Computed values

| Formula | Case | Functional | Remark | Result |
|---|---|---|---|---|
| amorphous Ga2O3 | Ga atom (neighbours O at 1.86, 1.87, 1.88 and 1.90 Å; nearest metal Ga at 2.89 Å; 2.11 Å from the defect) at an O vacancy (charge +2; the missing O was bonded to 3 Ga; nearest metals Ga at 1.9 Å, Ga at 2.0 Å, Ga at 2.1 Å, Ga at 2.7 Å and Ga at 2.9 Å) | HSE06 on r2SCAN geometries | such values missed their lab check; a learned potential made the glass | ⁷¹Ga quadrupole coupling C_Q (eQV_zz/h) -17.4 MHz; ηQ 0.79 |
| amorphous phase of In-Ga-Zn-O with 3:2:1 cation stoichiometry | Ga atom (bonded to 4 O; 2.44 Å from the defect) at an O vacancy holding one H (charge -1; as H on metal; the missing O was bonded to 3 In and 1 Ga; nearest metals Ga at 1.6 Å, In at 1.7 Å, In at 2.3 Å, In at 2.5 Å and Ga at 3.7 Å) | HSE06 on r2SCAN geometries | such values missed their lab check; a learned potential made the glass; it may ionize in a larger cell; metals trap two of the electrons, and in HSE06 such forms are almost never as stable as charge +1 | ⁷¹Ga quadrupole coupling C_Q (eQV_zz/h) -19.7 MHz |